1. Al5Ga2As7 (Imm2): GW (G0W0@PBEsol) calculated max. energy gap near EF 1.779 eV, calculated E_LUMO − E_HOMO 1.779 eV
2. ordered Hf0.25Ti0.75O2 (Cm), neutral O vacancy defect (Vac_O) (site 1 of 8), 36-atom cell: DFT-HSE06 (remark: doubtful) calculated max. energy gap near EF 3.049 eV, net spin magnetization integrated over the cell 2 Bohr magnetons, maximum site-projected spin moment 0.759 Bohr magnetons
3. ordered Mg0.75Zn0.25O (C2/c), In substitutional on Mg (In_Mg) (site 2 of 2), 1 in 12: DFT-PBEsol calculated max. energy gap near EF 2.388 eV, calculated E_LUMO − E_HOMO 0.000 eV
4. K2BC3N3 (Fdd2): optB88-vdW calculated max. energy gap near EF 3.892 eV, calculated E_LUMO − E_HOMO 2.553 eV
5. ordered Ga0.75Al0.25As0.5Sb0.5 (Pm), neutral Sb self-interstitial (Sb_i), 32-atom cell: DFT-HSE06 calculated max. energy gap near EF 0.358 eV, calculated E_LUMO − E_HOMO 0.000 eV
6. hafnium germanate (C2/c), Bi substitutional on Hf (Bi_Hf), 1 in 4: DD-PBE0 calculated max. energy gap near EF 3.798 eV, calculated E_LUMO − E_HOMO 0.000 eV
7. indium niobate (C2/m): r2SCAN+rVV10 calculated max. energy gap near EF 3.986 eV, calculated E_LUMO − E_HOMO 3.986 eV
8. germanium disulfide (I-42d), Ru substitutional on Ge (Ru_Ge), 1 in 10: GW (G0W0@r2SCAN) calculated max. energy gap near EF 1.436 eV, calculated E_LUMO − E_HOMO 1.436 eV; vs observed: undoped GeS2 (amorphous): optical gap 3.07 eV (298 K, Tauc gap)
9. calcium orthostannate (Pbam), Cd substitutional on Sn (Cd_Sn), 1 in 4: DFT-HSE06 calculated max. energy gap near EF 2.551 eV, calculated E_LUMO − E_HOMO 0.602 eV, net spin magnetization integrated over the cell 2 Bohr magnetons, maximum site-projected spin moment 0.316 Bohr magnetons; vs observed: undoped Ca2SnO4 (Pbam): band gap 5.05 eV
10. CuScCaS3 (Cmcm), Cl substitutional on S (Cl_S) (5-fold site), 1 in 18: DFT-r2SCAN calculated max. energy gap near EF 1.152 eV, calculated E_LUMO − E_HOMO 0.000 eV
11. Ga3AlPAs3 (Pmm2), Si substituting for Al, 1 in 4: DFT-HSE06 calculated max. energy gap near EF 1.706 eV, calculated E_LUMO − E_HOMO 0.000 eV
12. tribarium silicate (I4/mcm): PBE0 calculated max. energy gap near EF 5.730 eV, calculated E_LUMO − E_HOMO 5.730 eV